First-principles data

Calculations on a substitutional Ti impurity at the Hf site adjacent to a substitutional Lu impurity at the Hf site in baddeleyite-type HfO₂ (defect charge of -1) with DFT-r2SCAN yield a net Bader charge of one hafnium atom located 3.1 Å from the centre of the defect of 2.66 e, a net Bader charge of one oxygen atom located 3.1 Å from the centre of the defect of -1.33 e, a net Bader charge of one oxygen atom located 3.2 Å from the centre of the defect of -1.34 e, a net Bader charge of one oxygen atom located 3.6 Å from the centre of the defect of -1.33 e, a net Bader charge of one oxygen atom located 3.8 Å from the centre of the defect of -1.37 e and a mean QTAIM charge q(O) of 2 atoms 4.1 Å from the centre of the defect of -1.35 e.

Calculations on Al interstitial at the 90° Shockley partial dislocation in Si (space group Fd-3m) (Burgers vector 1/6⟨112⟩, line along ⟨110⟩, glide plane (111), core structure: glide set, with the single-period reconstruction, one defect per 15.4 Å of line) with DFT-r2SCAN (remark: this method missed its lab check; the clean core has a lower form, which was corrected for) yield a binding energy to the dislocation in charge state +1 (positive = attractive) of 0.92 eV.

Calculations on AlH(CH3) adsorbed on Al/Ru-terminated RuAl(110) with rev-vdW-DF2 yield a q_Bader(ads) of 0.81 e, an adsorption-induced work function change at a coverage of one adsorbate per 1.01 nm² of -0.19 eV and a wavenumber of the stiffest harmonic adsorbate mode of 3025 cm^-1.

Calculations on the transition state of the gas-phase ligand exchange Ti(N(CH3)2)4 + SiH(CH3)3 → TiH(N(CH3)2)3 + Si(CH3)3(N(CH3)2) (singlet path) with ωB97X-D3(BJ) yield a magnitude of the imaginary vibrational frequency of 49 cm^-1, an internuclear distance R(Ti–Si) of the additional bond between the two reactant fragments of 2.94 Å, a MBO of the extra Ti–Si bond between the two reactants of 0.15 and a Hirshfeld fragment charge (first reactant) of 0.11 e.

With DFT-r2SCAN, we obtain for a substitutional Pt impurity at the Al site in sapphire (Al₂O₃) (spin state with total moment 1 μB for defect charge -4 and 0 μB for defect charge -5) (remark: it has rearranged away from the named sites; one charge is never the lowest (negative U); the same atoms are lower as another defect; an unsure charge correction; such energies were too low in their lab check) a vertical photoionization energy for electron emission from charge state -5 of 3.06 eV and a vertical emission energy for radiative capture of a hole by the defect in charge state -5 of 4.09 eV.

Calculations on an O atom (bonded to 2 In, 1 Ga and 1 Zn; 3.21 Å from the defect) at an O vacancy holding one H (charge +1; as H on metal; the missing O was bonded to 2 In and 1 Ga; nearest metals Ga at 1.7 Å, In at 2.2 Å, In at 2.3 Å, Ga at 3.0 Å and Zn at 3.1 Å) in a-InGaZnO₄ (low density, 4.75 g/cc) with HSE06 on r2SCAN geometries (remark: such values missed their lab check; a learned potential made the glass) yield an oxygen-17 quadrupolar coupling C_Q of 4.65 MHz.

Calculations on an O atom (neighbours Zn at 2.01 Å (which has 4 O), In at 2.03 Å (4 O), In at 2.10 Å (5 O)) in amorphous In-Ga-Zn oxide (In:Ga:Zn = 2:1:2) (defect-free, quenched sample 6, 1 eV broadening, energy scale calibrated to ZnO's measured peak) with r2SCAN with half a core hole (remark: not checked against measurements; a learned potential made the glass) yield a cross section at the 1st of 5 maxima in the O K-edge NEXAFS spectrum of 1.01 Mb, an O K-edge XAS intensity at the top of peak 2 of 5 (as a cross section) of 0.77 Mb, an absolute height of the 3rd of 5 oxygen K-edge absorption peaks of 0.95 Mb, a peak absorption cross section σ_peak at the oxygen K edge (4th peak out of 5) of 0.52 Mb and a peak absorption cross section σ_peak at the oxygen K edge (5th peak out of 5) of 0.53 Mb.

Calculations on a substitutional Ti impurity at the Ga site in zincblende GaP (space group F-43m) (charge 0, spin 1/2, about D2 symmetry, nucleus: Ga with 4 P at 2.36 to 2.37 Å, 3.88 Å from the atom with the most spin, mean of 4 alike) with PBEsol on HSE06 geometries (remark: another electronic state than HSE06's; the isotropic part lacks core polarization) yield a ⁶⁹Ga isotropic hyperfine coupling of 93.0 MHz and an axial hyperfine coupling constant b of ⁶⁹Ga (with A∥ = a + 2b) of 1.98 MHz.

With r2SCAN molecular dynamics, we obtain for the recoil ejection of O from the surface of clean rutile SnO₂(110) surface (outermost O held by 2 O-Sn bonds to the surface, knocked at 50° to the outward normal with a random open azimuth, 7.515 eV recoil, single trajectory, 1.29 nm² slab cell, 0 K) an E⊥(O) at t = 9.06 fs of 2.15 eV, an E⊥(O) at t = 20.76 fs of 1.02 eV, an E⊥(O) at t = 39.56 fs of 0.42 eV, an E⊥(O) at t = 63.69 fs of 0.29 eV and an E⊥(O) at t = 93.25 fs of 0.21 eV.

Calculations on bcc Mo symmetric tilt Σ9 (114)/[1-10] GB with Na solute (areal solute density 1/0.84 nm⁻²) with RPBE (remark: only its sign in r2SCAN was checked against measurements) yield a Rice-Wang embrittlement energy per solute atom, signed negative for embrittlers and positive for cohesion enhancers, solute at its lowest-energy site on either fracture surface of -2.38 eV.

Calculations on a Zn atom (with a share of the trapped electrons; neighbours O at 1.96 and 2.02 Å; H at 1.84 Å; nearest metal Ga at 2.46 Å; 1.58 Å from the defect) at an O vacancy holding one H (charge -1; as H on metal; the missing O was bonded to 1 In, 2 Ga and 1 Zn; nearest metals Zn at 1.6 Å, Ga at 2.0 Å, Ga at 2.1 Å, In at 2.5 Å and Ga at 2.9 Å) in amorphous In-Ga-Zn oxide (In:Ga:Zn = 2:3:1) with HSE06 on r2SCAN geometries (remark: such values missed their lab check; a learned potential made the glass; it may ionize in a larger cell; metals trap two of the electrons, and in HSE06 such forms are almost never as stable as charge +1) yield a ⁶⁷Zn quadrupolar coupling constant C_Q of 21.6 MHz and a quadrupolar asymmetry of 0.68.

Calculations on the first transition state in the aqueous cleavage of the Ge-O bond of Ge(GeH3)3-OH (a cluster model of germanium) by acid hydrolysis with H3O⁺ (3 further explicit waters, etchant at 1 mol/L, associative path; at this point: Ge-O forms and H transfer) with ωB97M-V/SMD//B3LYP-D4 yield a bond order (Wiberg) of the Ge–O linkage to the departing fragment of 0.56, a partial charge on the central Ge from IAO population analysis of 0.39 e, an IAO-derived partial atomic charge on the O being displaced of -0.73 e and a Wiberg bond index of the forming Ge–O bond of 0.09.

Calculations on the band of the O-H stretch of OH bonded to Si (the higher in wavenumber of 2 such; one mode per cell) at the reacting site after the step O-SiMe3* + Al2Me6 → O-Al2Me5* + SiMe4 (earlier: SiMe3(NMe2) binds at O-H and loses NMe2 as HNMe2) on α-cristobalite SiO2(101) with 4.9 single silanols per nm² (1.6 nm² cell) with r2SCAN+rVV10 (remark: such values missed their lab check in r2SCAN+rVV10; the product may have lower forms) yield a harmonic wavenumber of 3844 cm^-1, a Morse-corrected vibrational frequency of 3658 cm^-1 and a harmonic wavenumber with deuterium substituted for hydrogen of 2799 cm^-1.

Calculations on cluster of 4 Sb atoms on Ag(111) (unreacted on the surface) with DFT-PBEsol (remark: the same calculation in r2SCAN+rVV10 missed its lab check) yield a relative energy of the upright or heaped isomer with respect to the flat-lying isomer of 1.48 eV.

With r2SCAN+rVV10, we obtain for Mn in place of Al at the 180° domain wall on (11-20) in wurtzite AlN (the armchair inversion boundary, charge -1, one defect per 107 Å² of wall) a d_min(Mn) at the lowest-energy domain-wall site of 2.05 Å, an AIM charge of Mn (Bader partitioning) at its optimal site at the domain wall of 1.29 e, a magnetic moment of Mn (at its best place at the wall) of 4.26 μB, a smallest Mn bond length, lower-energy domain of 2.05 Å, a Bader charge of Mn in its preferred domain of 1.29 e and a magnetic moment of Mn (in its preferred domain) of 4.25 μB.

Calculations on SiH₃Cl* → SiH₂Cl* + H* on Br-precovered, Si-terminated NbSi₂(10-12) (6.5 Br/nm²) (surface cell area 1.53 nm²) with r2SCAN+rVV10//rev-vdW-DF2 (remark: not checked against measurements; the surface itself rearranges) yield a surface reaction energy ΔE, each adsorbate in its own cell of 0.04 eV.

Calculations on germanium at the coincidence-lattice interface of copper (111) with the titanium-terminated (111) face of TiN (A = 0.66 nm² per solute, coincidence lattice of 4:3 surface meshes, azimuthal rotation 30°, TiN strained by -2.4% and -2.4%) with DFT-r2SCAN (remark: not checked against measurements; an idealized interface, with no sites tried inside the TiN) yield an energy change on moving the solute from a substitutional site in bulk Cu to the most stable segregation site of -0.57 eV.

With DFT-HSE06, we obtain for F_O in amorphous In-Ga oxide (In:Ga = 2:1) (O site, original bond lengths Ga–O 1.85 Å, In–O 2.17 Å, In–O 2.18 Å, Ga–O 2.23 Å) (remark: a learned potential made the glass; not checked against measurements; one site in one model) a Fermi level, counted upwards from the conduction band minimum, at which the ion takes two electrons and parts into a neutral O vacancy and a distant ion (charge +1) of 0.81 eV.

Calculations on a Zn atom (neighbours O at 1.94, 1.99 and 2.02 Å; H at 1.58 Å; nearest metal In at 2.95 Å; 1.58 Å from the defect) at an O vacancy holding one H (charge 0; as H on metal; the missing O was bonded to 2 In and 2 Zn; nearest metals In at 1.7 Å, In at 2.1 Å, Zn at 2.5 Å, Zn at 2.7 Å and Zn at 2.9 Å) in a-InGaZnO (In:Ga:Zn = 5:1:6) with HSE06 on r2SCAN geometries (remark: a learned potential made the glass; it may ionize in a larger cell; this form is never the stable one in HSE06) yield a s-orbital spin population in the atom's PAW sphere of 0.015 electrons, a p-projected spin density integrated over the atomic PAW sphere of 0.014 electrons and a d-projected spin population within the atomic PAW sphere of 0.002 electrons.

Calculations on an ordered monolayer of the phosphonic acid C4H11O3P (R-PO(OH)2 → RPO3H* + ½ H2, R = butyl) on adsorbate-free β-phase Mo₂N(001) (Γ = 3.69 molecules nm⁻², 2/cell) with rev-vdW-DF2 (remark: this kind of calculation missed its lab check; r2SCAN+rVV10's magnetism here may be an artefact; protons moved, so the layer isn't quite the equation's product) yield a film thickness from the topmost atom of the uncoated substrate to the topmost atom of the monolayer, ignoring hydrogen of 5.9 Å.

With HSE06 on r2SCAN geometries, we obtain for an O atom (bonded to 3 Ga at 1.86 to 1.89 Å) in amorphous InGaO_x (In/Ga = 1/5) (pristine, quenched model 4) (remark: such values missed their lab check; a learned potential made the glass) an oxygen-17 quadrupolar coupling C_Q of 5.78 MHz.

Calculations on monoclinic P21/c ZrO₂ co-doped with Y (6.25%) and Nb (6.25%) on the cation sublattice (on a (001) polar-phase template at +2% epitaxial strain, in its own energetically favored orientation, one Zr₂₈Y₂Nb₂O₆₄ quasirandom configuration) with r2SCAN+rVV10 yield a mean bond length at O sites of 2.138 Å.

Calculations on the Ag interstitial in hafnium zirconium oxide HfZrO₄ (space group P2₁) (atomically ordered alloy) with DD-RSH-CAM yield a d_min(Ag–O), q = +3 of 1.92 Å, a d_min(Ag–O), q = +2 of 2.00 Å, a d_min(Ag–O), q = +1 of 2.11 Å and a d_min(Ag–O), q = -1 of 2.31 Å.

With HSE06 + one-dimensional multiphonon theory, we obtain for a substitutional O impurity at the C site adjacent to a substitutional N impurity at the C site in 4H-SiC (space group P6₃mc) (one C(h) and one C(k) site, total magnetic moment 1 μB in charge state 0 and 0 μB in charge state -1, metastable configuration for charge -1) (remark: one charge is never the lowest (negative U); such values missed their lab check badly, and real capture can be far faster) a σn(T = 300 K) for direct multiphonon capture of an electron at a defect of charge 0 of 6.5e-16 cm², a σn(T = 150 K) for direct multiphonon capture of an electron at a defect of charge 0 of 7.3e-17 cm², a σn(T = 450 K) for direct multiphonon capture of an electron at a defect of charge 0 of 1.5e-15 cm², a nonradiative electron capture coefficient at 300 K, direct multiphonon emission, for a center initially in charge state 0 of 1.3e-08 cm³/s and an activation energy of the electron capture cross-section near 300 K, charge state 0 of 0.07 eV.

With PBEsol on r2SCAN geometries, we obtain for Re diffusion by exchange with a vacancy in molybdenum silicide Mo₃Si (space group Pm-3n) (substituting for Mo, as a complex with a vacant Mo site) (remark: the same calculation in r2SCAN missed its lab check) an activation energy for diffusion with a frozen-in vacancy concentration of 2.89 eV.

With PBEsol on rescaled r2SCAN geometries, we obtain for an extra H atom in amorphous W64B20N16 (in one cell, at the highest saddle of the easiest endless path, with nearby atoms W 1.74, W 1.79, W 1.86 Å away, without zero-point energy) (remark: not checked against measurements; for H in metallic glasses such barriers are mostly above the measured ones; a learned potential made the glass) a permeation activation energy (per atom, referenced to gas-phase H₂) of 0.92 eV and an energy barrier to diffusion E_diff of 1.14 eV.

With r2SCAN on HSE06 geometries, we obtain for a substitutional Li impurity at the Ga site adjacent to a substitutional Fe impurity at the Ga site in α-GaN (charge 0, spin 5/2, about C1 symmetry, nucleus: Ga with 4 N at 1.93 to 1.95 Å, 4.51 Å from the atom with the most spin) (remark: the ground state is unsure; may be spin-contaminated; the isotropic part lacks core polarization; in a test radical the isotropic part was over 25% off the all-electron value) a ⁶⁹Ga isotropic hyperfine coupling of -21.0 MHz and an axial hyperfine coupling constant b of ⁶⁹Ga (with A∥ = a + 2b) of 0.35 MHz.

With RPBE//rev-vdW-DF2, we obtain for Ni(C2H4)Cl adsorbed on Al-terminated Ni2Al3(10-11) (remark: the same calculation in rev-vdW-DF2 missed its lab check; a bond is so stretched that an adsorbate may be little more than its pieces) a formation energy taking Ni(s), CH₄(g), HCl(g) and H₂(g) as the reference states of -0.33 eV.

Calculations on an O atom (bonded to 1 In and 2 Zn; 1.96 Å from the defect) at interstitial H (charge -1; as a hydroxyl; nearest metals Zn at 2.5 Å, In at 2.5 Å, Zn at 2.5 Å, In at 2.9 Å and Zn at 3.1 Å) in amorphous In-Zn oxide (In:Zn = 2:1) with HSE06 on r2SCAN geometries (remark: such values missed their lab check; a learned potential made the glass; it may ionize in a larger cell; metals trap two of the electrons, and in HSE06 such forms are almost never as stable as charge +1) yield an oxygen-17 quadrupolar coupling C_Q of 4.46 MHz.

Calculations on bromine loss from adsorbed MoO₂Br₂ (MoO₂Br₂* → MoO₂Br* + Br*) on the Mo/Si-terminated (110) slab of tetragonal MoSi₂ with harmonic transition-state theory on optB88-vdW//rev-vdW-DF2 (remark: the same calculation in rev-vdW-DF2 missed its lab check on barriers; it probably has a faster way to split) yield a log10 of the forward rate coefficient in s⁻¹ at 200 °C of 10.9, a log10 of the forward rate coefficient in s⁻¹ at 300 °C of 11.3, a log10 of the forward rate coefficient in s⁻¹ at 400 °C of 11.5, a log10(k_rev/s⁻¹) at 300 °C, per site at unit coverages of 10.6 and a log10 of the reactive sticking coefficient at 300 °C of 0.0.

With RPBE on rescaled r2SCAN geometries, we obtain for N diffusing interstitially in titanium silicide TiSi₂ (space group Cmcm) (remark: not checked against measurements; an unconverged hop may be higher) a 3D migration energy barrier Em without zero-point correction of 1.35 eV and an activation energy for three-dimensional migration including r2SCAN zero-point energy of 1.32 eV.

Calculations on an O atom (bonded to 1 H at 0.97 Å and 2 Si at 1.79 to 1.80 Å; bonded to the added H; 0.5 Å into the amorphous SiO2 from the interface) at N on C's site with added H (charge +2; 0.5 Å into the 4H-SiC from the interface) in a stack of SiO₂ on (11-20) 4H-SiC with r2SCAN ΔSCF on HSE06 geometries (remark: atoms' shifts narrowly missed their lab check; one small model of the interface) yield an EB − ⟨EB⟩ for O 1s (average taken inside the amorphous SiO₂ without the defect) of 3.58 eV.